Computed values

Calculations on InAlPSb in Pmm2 (-1% biaxial strain in the (001) plane) with revPBE+D3(BJ) yield a lowest zone-center optical phonon frequency (negative if imaginary) of 55.40 cm⁻¹.